Formula  Symmetry  System  Theory  Remark  Result
intermetallic Ni2Cu3  C2/m  -0.75% (100) biaxial strain  PBE  doubtful  D(E) averaged from about 0.2 eV below to about 0.2 eV above EF 0.766 states/eV per atom
BaLaBi  I4/mmm  -  LAK  -  D(E) averaged from about 0.2 eV below to about 0.2 eV above EF 1.152 states/eV per atom
BC8 Ge  -  -1% (111) biaxial strain  PBEsol  -  D(E) averaged from about 0.2 eV below to about 0.2 eV above EF 0.205 states/eV per atom; energy difference ΔE with respect to the unstrained lattice 1.809 meV atom⁻¹; ⟨σ∥⟩ (tension positive) -1.341 GPa
K2ZrWO6  P4/mmm  at 9 GPa  revTPSS  -  D(E) averaged from about 0.2 eV below to about 0.2 eV above EF 0.099 states/eV per atom
intermetallic CaNi5  P6/mmm  -  PBE  -  D(E) averaged from about 0.2 eV below to about 0.2 eV above EF 1.197 states/eV per atom; spin polarisation near the Fermi level -54.53 %; highest spin magnetic moment among all atomic sites 0.498 μ_B
ZrTi2PtSi4 (zirconium titanium platinum silicide)  Pm  -  revPBE  -  D(E) averaged from about 0.2 eV below to about 0.2 eV above EF 0.572 states/eV per atom
ZrRuN  Pmn21  -  PBE  -  D(E) averaged from about 0.2 eV below to about 0.2 eV above EF 0.572 states/eV per atom
intermetallic Fe2CoPtNi4  Pmmm  [100], [010] shear strain component = +1.5%  PBEsol  -  D(E) averaged from about 0.2 eV below to about 0.2 eV above EF 0.646 states/eV per atom; spin polarisation near the Fermi level -46.71 %; highest spin magnetic moment among all atomic sites 2.832 μ_B; energy difference ΔE with respect to the unstrained lattice 1.191 meV atom⁻¹; stress in shear 2.262 GPa
TiVSi4 (titanium vanadium silicide)  Amm2  -  WC  -  D(E) averaged from about 0.2 eV below to about 0.2 eV above EF 0.490 states/eV per atom
intermetallic Sc2AlBi3  P-6m2  -  vdW-DF-cx  -  D(E) averaged from about 0.2 eV below to about 0.2 eV above EF 0.327 states/eV per atom
intermetallic CuIn  Imma  -  revTPSS  -  D(E) averaged from about 0.2 eV below to about 0.2 eV above EF 0.289 states/eV per atom; ⟨vF⟩ 10.44 10⁵ m/s
Hf3Zr2N5 (hafnium zirconium nitride)  C2/m  -3% [100] uniaxial strain  PBE  -  D(E) averaged from about 0.2 eV below to about 0.2 eV above EF 0.319 states/eV per atom; energy difference ΔE with respect to the unstrained lattice 10.75 meV atom⁻¹; tension-positive uniaxial stress -9.810 GPa
intermetallic MoRe  R-3m  -  PBE  -  D(E) averaged from about 0.2 eV below to about 0.2 eV above EF 0.914 states/eV per atom; ⟨vF⟩ 6.349 10⁵ m/s
Ta2Hf2CN3  P-6m2  -  PW91  -  D(E) averaged from about 0.2 eV below to about 0.2 eV above EF 0.333 states/eV per atom
intermetallic InAlBi2  R-3m  -  PBE  -  D(E) averaged from about 0.2 eV below to about 0.2 eV above EF 0.582 states/eV per atom; ⟨vF⟩ 8.695 10⁵ m/s
TiVO4 (titanium vanadium oxide)  Cmmm  in the unit cell of TiNbO4  SCAN  -  D(E) averaged from about 0.2 eV below to about 0.2 eV above EF 0.257 states/eV per atom; spin polarisation near the Fermi level 100 %; highest spin magnetic moment among all atomic sites 1.098 μ_B